First-principles data

compound & symmetry & case & functional & remark & result \\
\hline
germanium-doped Hf$_{0.75}$Zr$_{0.25}$O$_2$ in the polar Pca2_1 phase, Ge on 6.25% of cation sites & - & stress-free, one quasi-random Hf23Zr7Ge2O64 cell, single domain, axis 1 the long one and 3 along the polarization as counted from fluorite & LDA & not checked against measurements; uncertain, as one strain is very soft & piezoelectric modulus d$_{33}$ -2.5 pm/V; piezoelectric modulus d$_{31}$ -4.0 pm/V; piezoelectric modulus d$_{32}$ -1.9 pm/V; piezoelectric modulus d$_{15}$ -4.2 pm/V; piezoelectric modulus d$_{24}$ 9.8 pm/V \\
wurtzite AlN & No. 186 & Hf–S complex (HfAl–SN), charge +1, spin 1/2, about Cs symmetry, nucleus: N with 4 Al at 1.96 to 1.98 Å and 1 Hf at 2.40 Å, 2.4 Å from the atom with the most spin & HSE & - & ¹⁴N Fermi contact hyperfine constant -1.19 MHz; nitrogen-14 anisotropic hyperfine parameter (A∥ − a)/2 1.05 MHz; ¹⁴N nuclear quadrupole coupling constant 0.47 MHz; EFG asymmetry parameter η 0.73; N↑ − N↓ in the atom's Voronoi cell 0.030 electrons; l = 1 component of the spin population in the atom's PAW sphere 0.004 electrons \\
GaN(0001) with three Cl for every four top Ga atoms & - & recoil ejection of GaCl from the surface, kick along the outward normal to the group GaCl as a whole with ligands that it shared with its neighbours, which has 3 Ga-N, 1 Ga-Cl and 1 Cl-Ga bonds to the surface and whose Ga lies 2.12 Å below the highest atom, 1.05 nm² cell at 0 K, one trajectory after a recoil of 8.724 eV, the departing fragment being the kicked atoms with any ligands that hung on them, less any that have broken away & r2SCAN molecular dynamics & may be off, as the trajectory didn't conserve energy well & retarding force on the leaving fragment at 201.44 fs -0.09 eV/Å; retarding force on the leaving fragment at 274.42 fs 0.92 eV/Å; retarding force on the leaving fragment at 395.12 fs -0.57 eV/Å; retarding force on the leaving fragment at 456.87 fs -0.48 eV/Å \\
Ir(CH$_2$CHCH$_2$)$_3$* → Ir(CH$_2$CHCH$_2$)$_2$* + CH$_2$CHCH$_2$* on NH-precovered Ir(111) (3.7 NH/nm²) & - & 1.61 nm² cell & r2SCAN+rVV10//rev-vdW-DF2 & the same calculation in rev-vdW-DF2 missed its lab check on clean surfaces' barriers; counts from the reactant's rearranged layer; the top may be too high, as its layer is in a higher form than the reactant's; the search may have missed a lower arrangement of the layer; DFT didn't follow the whole path; the saddle is mainly another motion than the bond's breaking; it binds differently on the clean surface; the clean surface's value is doubtful & coverage-induced shift of the transition-state energy from its clean-surface value, both relative to the gas phase 1.51 eV \\